Calculated properties

According to PBE0-D3(BJ)/SMD//B3LYP-D4 with no outer waters, the aqueous conversion of [TeO2(C2H4NO2)(OH)3]²⁻ (octahedral, singlet, ligand bound by 1 amine N) to [TeO3(C2H4NO2)(OH)]²⁻ (trigonal bipyramidal, singlet, ligand bound by 1 amine N) (balanced by liquid water; ligand, in any protonation state: glycinate) (remark: not checked against measurements) has a ΔG⦵ at 25 °C of -2.2 kJ/mol.

At the r2SCAN-D4/SMD//B3LYP-D4 with no outer waters level, the aqueous conversion of [Ce(C2H6O7P2)(H2O)6]⁺ (capped square antiprismatic, doublet, ligand bound by 1 alcohol OH and 2 phosphoryl O, protonated at coordinated alcohol O and phosphoryl O ×2) to [Ce(C2H6O7P2)(H2O)6]⁺ (square antiprismatic, doublet, ligand bound by 2 phosphoryl O, protonated at alcohol O and phosphoryl O ×2) (ligand, in any protonation state: 1-hydroxyethane-1,1-diphosphonate) (remark: not checked against measurements; Ce's f orbital was held fixed, which can move it by several kJ/mol) shows a ΔG⦵ at 25 °C of -4.3 kJ/mol.

According to ωB97M-V/SMD//B3LYP-D4 with 12 explicit outer waters and a learned potential's vibrations, the aqueous conversion of [CuI2(H2O)2]⁻ (tetrahedral, singlet) to [CuI2]⁻ (linear, singlet) (balanced by liquid water) (remark: not checked against measurements; unsure by about 10 kJ/mol) has a ΔG⦵ at 25 °C of 8.0 kJ/mol.

At the ωB97M-V/SMD//B3LYP-D4 with 12 explicit outer waters and a learned potential's vibrations level, the aqueous conversion of [ZnI2(H2O)2] (tetrahedral, singlet) to [ZnI2(H2O)3] (trigonal bipyramidal, singlet) (balanced by liquid water) (remark: not checked against measurements; unsure by about 10 kJ/mol) shows a ΔG⦵ at 25 °C of 2.0 kJ/mol.

At the PBE0-D3(BJ)/SMD//B3LYP-D4 with no outer waters level, the aqueous conversion of [Ti(C2H5NO2)(OH)(H2O)4]²⁺ (octahedral, doublet, ligand bound by 1 carboxyl O, protonated at amine N) to [Ti(C2H4NO2)(H2O)4]²⁺ (octahedral, doublet, ligand bound by 1 amine N and 1 carboxyl O) (balanced by liquid water; ligand, in any protonation state: glycinate) (remark: not checked against measurements) shows a ΔG⦵ at 25 °C of 16.7 kJ/mol.

At the ωB97M-V/SMD//B3LYP-D4 with no outer waters level, the aqueous conversion of [Ga(C6H15NO3)(H2O)5]³⁺ (octahedral, singlet, ligand bound by 1 alcohol O, protonated at alcohol O ×2 and amine N) to [Ga(C6H16NO3)(OH)(H2O)4]³⁺ (octahedral, singlet, ligand bound by 1 alcohol OH, protonated at alcohol O ×2, amine N and coordinated alcohol O) (balanced by liquid water; ligand, in any protonation state: triethanolamine) (remark: not checked against measurements) shows a ΔG⦵ at 25 °C of 10.2 kJ/mol.

According to PBE0-D3(BJ)/SMD//B3LYP-D4 with no outer waters, the aqueous conversion of [Ce(C6H4O2)2(H2O)4]⁻ (distorted dodecahedral, doublet, ligand bound by 4 phenolic O) to [Ce(C6H4O2)2(H2O)3]⁻ (capped trigonal prismatic, doublet, ligand bound by 4 phenolic O) (balanced by liquid water; ligand, in any protonation state: catecholate) (remark: not checked against measurements) has a ΔG⦵ at 25 °C of -10.6 kJ/mol.

At the ωB97M-V/SMD//B3LYP-D4 with 12 explicit outer waters and a learned potential's vibrations level, the aqueous conversion of [Cd(CH2N5)2(H2O)4] (octahedral, singlet, ligand bound by 2 ring N) to [Cd(CH2N5)2(H2O)3] (square pyramidal, singlet, ligand bound by 2 ring N) (balanced by liquid water; ligand, in any protonation state: 5-aminotetrazolate) (remark: not checked against measurements; unsure by about 10 kJ/mol) shows a ΔG⦵ at 25 °C of 12.0 kJ/mol.

At the LC-ωPBE-D3(BJ)/SMD//B3LYP-D4 with no outer waters level, the aqueous conversion of [Zn(NO3)3(H2O)3]⁻ (octahedral, singlet, ligand bound by 3 O) to [Zn(NO3)3(H2O)2]⁻ (octahedral, singlet, ligand bound by 4 O) (balanced by liquid water; ligand, in any protonation state: nitrate) (remark: not checked against measurements) shows a ΔG⦵ at 25 °C of -5.8 kJ/mol.

At the PBE0-D3(BJ)/SMD//B3LYP-D4 with no outer waters level, the aqueous conversion of [Ga(C5H8NO2)(H2O)4]²⁺ (octahedral, singlet, ligand bound by 1 amine N and 1 carboxyl O) to [Ga(C5H9NO2)(OH)(H2O)3]²⁺ (trigonal bipyramidal, singlet, ligand bound by 1 carboxyl O, protonated at amine N) (balanced by liquid water; ligand, in any protonation state: L-prolinate) (remark: not checked against measurements) shows a ΔG⦵ at 25 °C of 10.4 kJ/mol.

At the PBE0-D3(BJ)/SMD//B3LYP-D4 with no outer waters level, the aqueous conversion of [Y(HSO4)(H2O)8]²⁺ (tricapped trigonal prismatic, singlet, ligand bound by 1 sulfuryl O, protonated at sulfuryl O) to [Y(HSO4)(H2O)6]²⁺ (dodecahedral, singlet, ligand bound by 2 sulfuryl O, protonated at sulfuryl O) (balanced by liquid water; ligand, in any protonation state: sulfate) (remark: not checked against measurements) shows a ΔG⦵ at 25 °C of -7.9 kJ/mol.

At the PBE0-D3(BJ)/SMD//B3LYP-D4 with no outer waters level, the aqueous conversion of [Y(C4H5O6)(H2O)6]²⁺ (dodecahedral, singlet, ligand bound by 1 alcohol OH and 1 carboxyl O, protonated at alcohol O, carboxyl O and coordinated alcohol O) to [Y(C4H5O6)(H2O)5]²⁺ (dodecahedral, singlet, ligand bound by 2 alcohol OH and 1 carboxyl O, protonated at carboxyl O and coordinated alcohol O ×2) (balanced by liquid water; ligand, in any protonation state: L-tartrate) (remark: not checked against measurements) shows a ΔG⦵ at 25 °C of 18.6 kJ/mol.